Calculated properties

- La₂BaSe₃ [P-3m1], sulfur-on-selenium substitution (SSe) (next to 3 Ba and 3 La), 1 in 12: r2SCAN+SOC near-Fermi-level density of states (DOS, window half-width ≈ 0.4 eV) 0.452 states/eV per atom
- Ti5Zn2Al [I4/mmm]: DFT-PBEsol (remark: doubtful: it relaxed to a cell whose proportions differ from the given one's by over 8%) near-Fermi-level density of states (DOS, window half-width ≈ 0.4 eV) 1.007 states/eV per atom
- FeSi₂ (iron disilicide) [P4/mmm], chromium-on-iron substitution (CrFe), 1 in 8: OFR2 near-Fermi-level density of states (DOS, window half-width ≈ 0.4 eV) 0.303 states/eV per atom
- AlTi₂N MAX phase, rhodium-on-aluminum substitution (RhAl), 12.5% Rh: DFT-PBEsol near-Fermi-level density of states (DOS, window half-width ≈ 0.4 eV) 0.462 states/eV per atom
- Sn₃PdLa₄ [Pmm2], neutral tin on the lanthanum site (SnLa) (next to 2 La, 2 Pd and 5 Sn), 32-atom cell: HSE03 near-Fermi-level density of states (DOS, window half-width ≈ 0.4 eV) 0.720 states/eV per atom
- τ-MnAl [P4/mmm], Ag substituting for Mn, 1 in 16: hybrid DFT (HSE06) near-Fermi-level density of states (DOS, window half-width ≈ 0.4 eV) 0.353 states/eV per atom, spin polarization near the Fermi level -35.98 %, maximum spin magnetic moment on a single atom 4.009 Bohr magnetons
- Fe13Ga3 [Amm2]: SOGGA near-Fermi-level density of states (DOS, window half-width ≈ 0.4 eV) 0.823 states/eV per atom, spin polarization near the Fermi level -27.79 %, maximum spin magnetic moment on a single atom 2.496 Bohr magnetons
- SnCo₂Ge [P2₁/c]: hybrid DFT (HSE06) near-Fermi-level density of states (DOS, window half-width ≈ 0.4 eV) 0.440 states/eV per atom